With DD-RSH-CAM, we obtain for the neutral point defect V$_\text{Se}$ (next to 2 Mg, 3 Na and 1 Zr) in Na$_2$MgZrSe$_4$ (No. 10) (32 atoms per supercell) a calculated largest energy gap near the Fermi level of 1.702 eV, a total magnetization of the cell of 0.000 Bohr magnetons and a maximum local spin moment of 0.000 Bohr magnetons.

With rev-vdW-DF2, we obtain for an orthorhombic Ti$_3$Sn(010) slab (film 10.4 angstroms in thickness) a calculated E$_{gap}$ of 0.00 eV.